With RPBE//rev-vdW-DF2, we obtain for CH3N(CH)CHCHNCH3 adsorbed on Co/Si-terminated CoSi(100) (remark: the same calculation in rev-vdW-DF2 missed its lab check) a formation energy (against CH4(g), NH3(g) and H2(g)) of 7.08 eV.
With HSE06, we obtain for F_i in amorphous InGaZnO₄ generated with a cooling rate of 3 K/ps (mean over 3 sites with 1 In + 1 Ga around the defect's anion, Fermi level at the conduction band minimum, against ½F2) (remark: a learned potential made the glass; not checked against measurements) a formation energy (charge -1) of -3.23 eV.
Calculations on CH3NC(CH3)NCH adsorbed on Ru(10-15) with rev-vdW-DF2 (remark: this method missed its lab check) yield a formation energy (against CH4(g), NH3(g) and H2(g)) of 2.98 eV.
Calculations on an O vacancy near the interface of SiO₂ on 4H-SiC, polar (0001)/(000-1) faces (1.7 Å into the amorphous SiO2 from interface 2, the C face, (000-1), of 4H-SiC against SiO2, at a site bonded to 2 Si, Fermi level at the VBM of 4H-SiC, against O2 molecules) with HSE06 (remark: one site in one model; not checked against measurements) yield a formation energy (charge +2) of 4.24 eV, a formation energy (charge +1) of 5.06 eV, a formation energy (charge 0) of 5.86 eV, a formation energy (charge -1) of 8.34 eV and a formation energy (charge -2) of 11.73 eV.
Calculations on HfCp adsorbed on Si-terminated HfSi(210) (axes b < c < a) with r2SCAN+rVV10//rev-vdW-DF2 (remark: the same calculation in rev-vdW-DF2 missed its lab check) yield a formation energy (against Hf(s), CH4(g) and H2(g)) of 5.02 eV.
Calculations on cyclo[C(CF3)CHC(CF3)OSiHO] adsorbed on Rh(111) with RPBE//rev-vdW-DF2 (remark: the same calculation in rev-vdW-DF2 missed its lab check) yield a formation energy (against HF(g), CH4(g), H2O(g), SiH4(g) and H2(g)) of 9.76 eV.
With RPBE//rev-vdW-DF2, we obtain for Al(Me-amd)(CH3) adsorbed on Al-terminated RuAl(100) (Me-amd: N,N'-dimethylacetamidinate) (remark: the same calculation in rev-vdW-DF2 missed its lab check) a formation energy (against Al(s), CH4(g), NH3(g) and H2(g)) of 5.09 eV.
Calculations on Ti(N(CH3)2)2(HCl)NCl adsorbed on N/Ti-terminated TiN(100) with optB88-vdW//rev-vdW-DF2 (remark: the same calculation in rev-vdW-DF2 missed its lab check) yield a formation energy (against Ti(s), CH4(g), NH3(g), HCl(g) and H2(g)) of -2.66 eV.
With RPBE//rev-vdW-DF2, we obtain for SiHBr adsorbed on Si/Ti-terminated C54-TiSi2(131) (axes a < b < c) (remark: the same calculation in rev-vdW-DF2 missed its lab check; some starts fell apart, so it may be short-lived) a formation energy (against SiH4(g), HBr(g) and H2(g)) of -1.75 eV.
Calculations on NH₂NH_ads on molybdenum (321) with RPBE//rev-vdW-DF2 (remark: the same calculation in rev-vdW-DF2 missed its lab check) yield a formation energy (against NH3(g) and H2(g)) of 0.53 eV.
With DD-PBE0, we obtain for F on O's site in amorphous In-Zn oxide (In:Zn = 5:1) (at an O site originally bonded to Zn at 1.87 Å, Zn at 1.91 Å, In at 2.03 Å, Fermi level at the conduction band minimum, against ½F2 and ½O2) (remark: a learned potential made the glass; not checked against measurements; one site in one model; includes a lasting rearrangement of the glass) a formation energy (charge -1) of 0.68 eV.
Calculations on Cl on O's site in amorphous In2O3 (mean over 3 sites with 3 In around the defect's anion, Fermi level at the conduction band minimum, against ½Cl2 and ½O2) with HSE06 (remark: a learned potential made the glass; not checked against measurements; some sites trap no further electrons) yield a formation energy (charge +1) of 1.10 eV.
With r2SCAN+rVV10//rev-vdW-DF2, we obtain for CH₃C bound to the Si-terminated (210) face of TiSi (unit cell with b < c < a) (remark: the same calculation in rev-vdW-DF2 missed its lab check) a formation energy (against CH4(g) and H2(g)) of 1.85 eV.
Calculations on SiI adsorbed on Si-terminated tetragonal MoSi2(112) precovered with 7.3 Si per nm² (1.24 nm² cell) with RPBE//rev-vdW-DF2 (remark: the same calculation in rev-vdW-DF2 missed its lab check on clean surfaces; the surface itself rearranges; the layer rearranges into a lower form than its reference; an adsorbed state may be short-lived; the search may have missed a lower arrangement of the layer) yield a formation energy (against SiH4(g), HI(g) and H2(g)) of -0.28 eV and a change in adsorption energy from the clean surface (positive if weaker) of 0.41 eV.
With r2SCAN+rVV10//rev-vdW-DF2, we obtain for N adatom on the Al-terminated (110) surface of Al₃Ti (remark: the same calculation in rev-vdW-DF2 missed its lab check) a formation energy (against NH3(g) and H2(g)) of -0.40 eV.
With optB88-vdW//rev-vdW-DF2, we obtain for CH3CCHCCH2 adsorbed on Si-terminated PtSi(011) (axes b < a < c) (remark: the same calculation in rev-vdW-DF2 missed its lab check) a formation energy (against CH4(g) and H2(g)) of 4.17 eV.
With optB88-vdW//rev-vdW-DF2, we obtain for CH3CHC adsorbed on Ir(211) (remark: the same calculation in rev-vdW-DF2 missed its lab check) a formation energy (against CH4(g) and H2(g)) of 1.81 eV.
Calculations on interstitial O in amorphous In-Ga-Zn oxide (In:Ga:Zn = 1:3:2) (at a site where it rests at charge 0 as a peroxide ion, with O bonded to Ga at 1.92 Å, Zn at 2.12 Å, and O bonded to Ga at 1.89 Å, Zn at 2.00 Å, Fermi level at the conduction band minimum, against ½O2) with HSE06 (relaxed in HSE06) (remark: a learned potential made the glass; not checked against measurements, and a related check on crystals missed; one site in one model) yield a formation energy (charge 0) of 0.93 eV, a formation energy (charge -1) of 0.20 eV and a formation energy (charge -2) of -1.30 eV.
Calculations on CHCHC(ads) on HfN(100) with Hf/N termination with RPBE//rev-vdW-DF2 (remark: the same calculation in rev-vdW-DF2 missed its lab check; the program warned about an electronic state) yield a formation energy (against CH4(g) and H2(g)) of 5.18 eV.
Calculations on F_O in amorphous In-Ga oxide (In:Ga = 1:5) (mean over sites, Fermi level at the conduction band minimum, against ½F2 and ½O2) with HISS (remark: a learned potential made the glass; not checked against measurements) yield a formation energy (charge +1) of 0.27 eV.
With RPBE//rev-vdW-DF2, we obtain for Co adatom on the Si-terminated (111) surface of CoSi₂ (remark: the same calculation in rev-vdW-DF2 missed its lab check) a formation energy (against Co(s)) of -0.38 eV.
Calculations on a-In-Ga-Zn-O (In:Ga:Zn = 5:1:3) containing an O_i defect (at a site where it rests at charge 0 as a peroxide ion, with O bonded to Ga at 1.87 Å, In at 2.20 Å, and O bonded to Zn at 1.98 Å, Zn at 2.07 Å, Fermi level at the conduction band minimum, against ½O2) with HISS (remark: a learned potential made the glass; not checked against measurements, and a related check on crystals missed; one site in one model) yield a formation energy (charge 0) of 1.01 eV and a formation energy (charge -2) of -0.88 eV.
With DD-PBE0, we obtain for one added water molecule (whole or as two hydroxyls) in amorphous In-Ga-Zn oxide (In:Ga:Zn = 2:1:2) (at a site beside a void where it rests at charge 0 as a whole molecule, with O bonded to Zn at 2.07 Å, Fermi level at the conduction band minimum, against water vapour) (remark: a learned potential made the glass; not checked against measurements, and a related check on crystals missed; without dispersion; one site in one model) a formation energy (charge 0) of -0.32 eV.
With RPBE//rev-vdW-DF2, we obtain for SiCl2N(CH3)2 adsorbed on Si-terminated ZrSi2(021) (axes c < a < b) (remark: the same calculation in rev-vdW-DF2 missed its lab check) a formation energy (against CH4(g), NH3(g), SiH4(g), HCl(g) and H2(g)) of 0.37 eV.
With DD-PBE0, we obtain for an O vacancy in amorphous In-Zn oxide (In:Zn = 1:5) (mean over sites, Fermi level at the conduction band minimum, against ½O2) (remark: a learned potential made the glass; not checked against measurements; some of its traps are shallow in r2SCAN, and may ionise in a larger cell) a formation energy (charge 0) of 3.53 eV.
Calculations on CH₃N(CH₃)CH₂CHN(CH₃)CH₃(ads) on CoAl(110) with Al/Co termination with r2SCAN+rVV10//rev-vdW-DF2 (remark: the same calculation in rev-vdW-DF2 missed its lab check; the slab's lower magnetic state isn't used) yield a formation energy (against CH4(g), NH3(g) and H2(g)) of 5.14 eV.
Calculations on atomic H adsorbed on Al/Ni-terminated NiAl(110) precovered with 8.5 CH3 per nm² (0.94 nm² cell) with RPBE//rev-vdW-DF2 (remark: the same calculation in rev-vdW-DF2 missed its lab check on clean surfaces) yield a formation energy (against H2(g)) of -0.05 eV and a change in adsorption energy from the clean surface (positive if weaker) of 0.13 eV.
With HSE06 (relaxed in HSE06), we obtain for a-In-Ga-Zn-O (In:Ga:Zn = 1:2:1) containing an O_i defect (mean over sites, Fermi level at the conduction band minimum, against ½O2) (remark: a learned potential made the glass; not checked against measurements, and a related check on crystals missed) a formation energy (charge 0) of 0.93 eV, a formation energy (charge -1) of 0.25 eV and a formation energy (charge -2) of -1.40 eV.
With optB88-vdW//rev-vdW-DF2, we obtain for AlH(CH3) adsorbed on Al-terminated Al3Ta(110) (remark: the same calculation in rev-vdW-DF2 missed its lab check) a formation energy (against Al(s) and CH4(g)) of -0.05 eV.
With r2SCAN+rVV10//rev-vdW-DF2, we obtain for Si₂ on Ru/Si-terminated RuSi(110) (CsCl prototype) (remark: the same calculation in rev-vdW-DF2 missed its lab check) a formation energy (against SiH4(g) and H2(g)) of -0.30 eV.
Calculations on an O vacancy near the interface of monoclinic HfO2(001) on amorphous SiO2 (3.5 Å into the amorphous SiO2 from interface 2, at a site bonded to 2 Si, Fermi level at the VBM of monoclinic HfO2, against O2 molecules) with HISS (remark: one site in one model; includes a wider rearrangement of the stack; not checked against measurements) yield a formation energy (charge +2) of 0.18 eV.
With RPBE//rev-vdW-DF2, we obtain for the adsorbed Ta(HBr)(NH)Br₂ species on the N-terminated (10-11) facet of ε-phase TaN (remark: the same calculation in rev-vdW-DF2 missed its lab check; some starts fell apart, so it may be short-lived) a formation energy (against Ta(s), HBr(g), NH3(g) and H2(g)) of -4.45 eV.